First-principles data

NiSnF₆ (#12); r2SCAN+U; magnetic moment 0.00 Bohr magnetons per atom
Ni₅Ti(PO₄)₆ (#146); r2SCAN+U; magnetic moment 0.06 Bohr magnetons per atom
Ca₄La (#166); DFT (r2SCAN); magnetic moment 0.00 Bohr magnetons per atom
SrRu₂O₈ (#148); DFT (r2SCAN); magnetic moment 0.18 Bohr magnetons per atom
HfCoRhCu (#47); DFT (r2SCAN); magnetic moment 0.21 Bohr magnetons per atom
K₂PuO₃ (#12); DFT (r2SCAN); magnetic moment 0.67 Bohr magnetons per atom
Sc4TiIn3 (I4/mmm); DFT (r2SCAN); magnetic moment 0.00 Bohr magnetons per atom
Cs₄MnBr₆ (#167); r2SCAN+U+rVV10; magnetic moment 0.00 Bohr magnetons per atom
Y₃WO₇ (#63); r2SCAN+U; magnetic moment 0.09 Bohr magnetons per atom
Ti3Rh (Cmcm); DFT (r2SCAN); magnetic moment 0.00 Bohr magnetons per atom
PbPtCrO₆ (#163); DFT (r2SCAN); magnetic moment 0.00 Bohr magnetons per atom
CrNiIr (#11); DFT (r2SCAN); magnetic moment 0.00 Bohr magnetons per atom
Y₅Ni₁₉ (#166); DFT (r2SCAN); magnetic moment 0.23 Bohr magnetons per atom
CaLaBi (#139); r2SCAN+rVV10; magnetic moment 0.00 Bohr magnetons per atom
V7Co6 (R-3m); DFT (r2SCAN); magnetic moment 0.00 Bohr magnetons per atom
Cr₃Co₂Ga₂ (#160); DFT (r2SCAN); magnetic moment 0.00 Bohr magnetons per atom
NpSeBr (#59); r2SCAN+rVV10; magnetic moment 0.00 Bohr magnetons per atom
FeNi₆Cu (#187); DFT (r2SCAN); magnetic moment 0.89 Bohr magnetons per atom
Sc₄Co₂RuGa (#166); DFT (r2SCAN); magnetic moment 0.00 Bohr magnetons per atom
Rb₃Ce₃PaTe₈ (#166); r2SCAN+rVV10; magnetic moment 0.27 Bohr magnetons per atom
Ta₃Cr₃C (#227); DFT (r2SCAN); magnetic moment 0.00 Bohr magnetons per atom
GaCrAsO₆ (#102); r2SCAN+U; magnetic moment 0.22 Bohr magnetons per atom
Y₆PtTe₃Se₂ (#12); r2SCAN+rVV10; magnetic moment 0.04 Bohr magnetons per atom
CsCr3S3 (P63/m); DFT (r2SCAN); magnetic moment 0.00 Bohr magnetons per atom